Simulation summary

crystal  space group  system  theory  remark  [E(slab + n Cl) − E(slab) − (n/2) E(Cl2)]/n without ZPE [eV]
Au  Fm-3m, cubic  suspended (111)-oriented film, 1.19 nm in thickness,, 5-atomic-layer slab, ordered Cl adsorption on the top side at a coverage of 6.8 × 10¹⁴ atoms/cm²  r2SCAN  not checked against measurements; the adsorbed atoms are so close that they probably repel and overlap  -0.65
Pt  Fm-3m, cubic  suspended (111)-oriented film, 0.68 nm in thickness,, 3-atomic-layer slab, ordered Cl adsorption on the top side at a coverage of 7.5 × 10¹⁴ atoms/cm²  RPBE on rescaled PBEsol geometries  not checked against measurements; the adsorbed atoms are so close that they probably repel and overlap  -0.57
CoSi  P213, cubic  suspended (100)-oriented film, 1.1 nm in thickness,, 20-atomic-layer slab, both surfaces Co/Si-terminated and cut 0.87 Å above the next Co/Si layer, ordered Cl adlayer on the top surface at 5.2 atoms/nm²  RPBE on rescaled r2SCAN geometries  not checked against measurements  -1.65